{"compound": "a-InGaZnO (In:Ga:Zn = 2:1:2)", "system": "In atom (with a share of the trapped electrons; neighbours O at 2.17, 2.17, 2.37, 2.47 and 2.56 Å; nearest metal In at 2.79 Å; 3.9 Å from the defect) at an O vacancy holding one H (charge -1; as H on metal; the missing O was bonded to 1 In, 1 Ga and 1 Zn; nearest metals Ga at 1.9 Å, Zn at 1.9 Å, In at 2.2 Å, In at 3.5 Å and Ga at 3.5 Å)", "method": "r2SCAN ΔSCF", "remark": "not checked against measurements; a learned potential made the glass; it may ionize in a larger cell; metals trap two of the electrons, and in HSE06 such forms are almost never as stable as charge +1; without the cell's charged background, about 0.2 eV higher per unit of positive charge", "In 3d binding energy relative to the average for indium in the defect-free film [eV]": -0.69}
{"compound": "amorphous In-Ga-Zn oxide (In:Ga:Zn = 2:1:1)", "system": "In atom (neighbours O at 2.01, 2.10, 2.16, 2.32 and 2.45 Å; nearest metal In at 3.08 Å), defect-free, quenched sample 3", "method": "LAK ΔSCF on r2SCAN geometries", "remark": "not checked against measurements; a learned potential made the glass", "In 3d binding energy relative to the average for indium in the defect-free film [eV]": 0.73}
{"compound": "amorphous In-Ga-Zn oxide (In:Ga:Zn = 1:3:2)", "system": "In atom (neighbours O at 2.09, 2.17, 2.21 and 2.30 Å; H at 1.80 Å; nearest metal Zn at 3.01 Å; 1.8 Å from the defect) at interstitial H (charge -1; as H on metal; nearest metals In at 1.8 Å, Zn at 2.2 Å, Zn at 2.9 Å, Zn at 2.9 Å and Ga at 3.1 Å)", "method": "HSE06 ΔSCF on r2SCAN geometries", "remark": "not checked against measurements; a learned potential made the glass; usually not the lowest form at this charge; includes a lasting rearrangement of the glass; without the cell's charged background, about 0.2 eV higher per unit of positive charge", "In 3d binding energy relative to the average for indium in the defect-free film [eV]": 0.22}
{"compound": "am-InGaZnO4", "system": "In atom (with a share of the trapped electrons; neighbours O at 2.13, 2.19, 2.20 and 2.51 Å; nearest metal Zn at 2.75 Å; 3.85 Å from the defect) at an O vacancy holding one H (charge -1; as H on metal; the missing O was bonded to 1 Ga and 2 Zn; nearest metals Ga at 1.7 Å, Zn at 1.9 Å, Zn at 2.1 Å, Ga at 3.2 Å and Ga at 3.6 Å)", "method": "HSE06 ΔSCF on r2SCAN geometries", "remark": "not checked against measurements; a learned potential made the glass; it may ionize in a larger cell; metals trap two of the electrons, and in HSE06 such forms are almost never as stable as charge +1; without the cell's charged background, about 0.2 eV higher per unit of positive charge", "In 3d binding energy relative to the average for indium in the defect-free film [eV]": -0.88}
{"compound": "a-Al2O3 on a-In3GaZn2O8", "system": "In atom (bonded to 5 O at 2.00 to 2.34 Å; 2.7 Å into the amorphous In3GaZn2O8 from the interface) in a stack", "method": "HSE06 ΔSCF", "remark": "atoms' shifts narrowly missed their lab check; one small model of the interface", "core-level shift (CLS) of In 3d from its mean binding energy at interior sites of the amorphous In3GaZn2O8 [eV]": -0.04}
{"compound": "amorphous In-Ga-O with In:Ga = 3:1", "system": "In atom (neighbours O at 2.05, 2.11, 2.12, 2.20, 2.23 and 2.27 Å; nearest metal Ga at 2.85 Å; 2.73 Å from the defect) at interstitial H (charge +1; as a hydroxyl; nearest metals In at 2.5 Å, In at 2.7 Å, In at 2.7 Å, In at 2.9 Å and In at 3.0 Å)", "method": "LAK ΔSCF on r2SCAN geometries", "remark": "not checked against measurements; a learned potential made the glass; includes a lasting rearrangement of the glass; without the cell's charged background, about 0.2 eV higher per unit of positive charge", "In 3d binding energy relative to the average for indium in the defect-free film [eV]": -0.45}
{"compound": "amorphous In-Zn-O with In:Zn = 1:1", "system": "In atom (neighbours O at 2.11, 2.16, 2.26, 2.30 and 2.38 Å; H at 1.86 Å; nearest metal Zn at 3.18 Å; 1.86 Å from the defect) at an O vacancy holding one H (charge +1; as H on metal; the missing O was bonded to 4 In; nearest metals In at 2.1 Å, In at 2.2 Å, In at 2.8 Å, Zn at 3.2 Å and In at 3.2 Å)", "method": "r2SCAN ΔSCF", "remark": "not checked against measurements; a learned potential made the glass; includes a lasting rearrangement of the glass; without the cell's charged background, about 0.2 eV higher per unit of positive charge", "In 3d binding energy relative to the average for indium in the defect-free film [eV]": -0.10}
{"compound": "bixbyite In2O3", "space_group": "Ia-3", "system": "interstitial O, charge +2, atom: In with 5 O at 2.06 to 2.20 Å, 4.3 Å from the defect", "method": "HSE06 ΔSCF on r2SCAN geometries", "remark": "such values missed their lab check, which had only other elements", "indium 3d core-electron binding energy minus its value at the same site in the defect-free lattice [eV]": 0.95, "In 3d core-level binding energy shift relative to the average over In sites in the perfect crystal [eV]": 0.97}
{"compound": "a-InGaZnO (In:Ga:Zn = 3:2:1)", "system": "In atom (with a share of the trapped electrons; neighbours O at 2.09, 2.12, 2.15 and 2.50 Å; nearest metal In at 2.92 Å; 3.59 Å from the defect) at interstitial H (charge -1; as a hydroxyl; nearest metals Ga at 2.4 Å, In at 2.8 Å, In at 2.9 Å, In at 3.1 Å and Ga at 3.1 Å)", "method": "LAK ΔSCF on r2SCAN geometries", "remark": "not checked against measurements; a learned potential made the glass; metals trap two of the electrons, and in HSE06 such forms are almost never as stable as charge +1; includes a lasting rearrangement of the glass; without the cell's charged background, about 0.2 eV higher per unit of positive charge", "In 3d binding energy relative to the average for indium in the defect-free film [eV]": -0.82}
{"compound": "a-InGaZnO (In:Ga:Zn = 4:2:3)", "system": "In atom (neighbours O at 2.05, 2.05, 2.06 and 2.16 Å; nearest metal Zn at 3.24 Å; 3.5 Å from the defect) at an O vacancy (charge +2; the missing O was bonded to 2 In, 1 Ga and 1 Zn; nearest metals Zn at 2.0 Å, In at 2.2 Å, Ga at 2.3 Å, In at 2.6 Å and Zn at 3.1 Å)", "method": "LAK ΔSCF on r2SCAN geometries", "remark": "not checked against measurements; a learned potential made the glass; without the cell's charged background, about 0.2 eV higher per unit of positive charge", "In 3d binding energy relative to the average for indium in the defect-free film [eV]": 0.72}
{"compound": "amorphous In-Ga-O with In:Ga = 2:1", "system": "In atom (with a share of the trapped electrons; neighbours O at 2.17, 2.18 and 2.19 Å; nearest metal In at 2.90 Å; 3.46 Å from the defect) at interstitial H (charge -1; as a hydroxyl; nearest metals Ga at 2.4 Å, In at 2.6 Å, In at 2.6 Å, Ga at 2.8 Å and In at 2.9 Å)", "method": "HSE06 ΔSCF on r2SCAN geometries", "remark": "not checked against measurements; a learned potential made the glass; metals trap two of the electrons, and in HSE06 such forms are almost never as stable as charge +1; without the cell's charged background, about 0.2 eV higher per unit of positive charge", "In 3d binding energy relative to the average for indium in the defect-free film [eV]": -0.18}
{"compound": "a-InGaZnO (In:Ga:Zn = 3:1:2)", "system": "In atom (neighbours O at 2.10, 2.12, 2.17 and 2.33 Å; H at 1.85 Å; nearest metal In at 3.04 Å; 1.85 Å from the defect) at an O vacancy holding one H (charge +1; as H on metal; the missing O was bonded to 1 In and 3 Zn; nearest metals Zn at 2.0 Å, In at 2.1 Å, Zn at 2.4 Å, Zn at 2.5 Å and Zn at 3.4 Å)", "method": "r2SCAN ΔSCF", "remark": "not checked against measurements; a learned potential made the glass; without the cell's charged background, about 0.2 eV higher per unit of positive charge", "In 3d binding energy relative to the average for indium in the defect-free film [eV]": 0.22}